rutile (titania), complex formed by Al at the Ti position and F at the O position (Al_Ti–F_O), charge -1, spin 1/2, about C1 symmetry, nucleus: Ti with 6 O at 1.98 to 2.04 Å, with the most spin | HSE06 (remark: not checked against measurements) | ⁴⁷Ti quadrupolar coupling constant: 33.8 MHz | nuclear quadrupole coupling asymmetry η: 0.01